Computed values

| compound | space group | method | formation energy [eV/atom] |
|---|---|---|---|
| monoclinic LiC2O2 | C2/m, #12 | r2SCAN | -1.1 |
| LuAgTe2 | P3m1 | r2SCAN+rVV10 | -1.0 |
| orthorhombic Li2VO2N | Imm2, #44 | r2SCAN+rVV10 | -2.0 |
| BaAuP | P63/mmc | r2SCAN+rVV10 | -1.0 |